Computed values

| compound | symmetry | system | theory | remark | result |
|---|---|---|---|---|---|
| BiSb3O9 | No. 11 | Pb_Bi, atomic chemical potentials pinned by the products of host decomposition | r2SCAN with HSE06 band edges | - | formation energy with the Fermi level at midgap 1.15 eV |
| β-Ga2O3 | C2/m | interstitial Cu | HSE06 | - | photoluminescence linewidth at 300 K for recombination of a conduction-band electron with the defect in charge state +2 0.71 eV |
| Ga2AlN3 | Imm2 | (010) surface, ending in GaN over AlN, from the bulk band edges | r2SCAN | - | E_vac − E_CBM 3.28 eV |
| Ca(OH)Cl | P63mc | (11-20) surface, ending in Ca(OH)Cl over Ca(OH)Cl | r2SCAN | - | change in distance of the outermost Ca atoms from the slab midplane on relaxation -0.17 Å; change in distance of the outermost Cl atoms from the slab midplane on relaxation 0.26 Å; change in distance of the outermost O atoms from the slab midplane on relaxation -0.20 Å; change in distance of the outermost H atoms from the slab midplane on relaxation 0.07 Å |
| palladium gold selenide PdAuSe4 | No. 10 | (100) facet, top layer Se, then Se and PdAu | r2SCAN | - | azimuthally averaged tensile surface stress 0.8 N/m |
| potassium erbium oxide KErO2 | No. 166 | K_i | r2SCAN with HSE06 band edges | further charges may be stable | no. of unpaired e⁻ (charge +1) 0.00; no. of unpaired e⁻ (charge 0) 1 |
| Cs2ZnBr4 | Pnma | (010) surface, ending in Br over Cs2ZnBr2 | r2SCAN+rVV10 | - | E − E_VBM of occupied surface states 0.18 eV; azimuthally averaged tensile surface stress -0.1 N/m |
| Ta2O5 | Cm | Hf on Ta's site, site 2a at 0.48 0 0.45 | HSE06 | - | trap level Et − Ev (0/+1) 0.24 eV; donor ionization energy (0/+1) 4.39 eV; acceptor ionization energy (-1/0) 0.84 eV; trap depth Ec − Et (-1/0) 3.80 eV |